First-principles data

Crystal & Symmetry & System & Theory & Result \\
\hline
TiPd4Ni3Ge4 & P-42m & - & HISS & density of electronic states g(E) within roughly 0.4 eV on either side of the Fermi level 0.320 states/eV per atom; spin polarisation near the Fermi level -7.87 %; largest atomic spin magnetic moment 1.170 Bohr magnetons \\
Ba6 N1 Pd1 & C2/m & V_Ba⁰ (14-fold site), 32 atoms/cell & SG4 & density of electronic states g(E) within roughly 0.4 eV on either side of the Fermi level 1.043 states/eV per atom \\